Simulation summary

formula  functional  remark  electron barrier [eV]  hole barrier [eV]
PdSb2 (110)/cubic LaAlO3 (110) interface  r²SCAN+rVV10 with HSE06 band edges  this method failed a lab check: a barrier's change between two metals on one substrate  1.25  3.62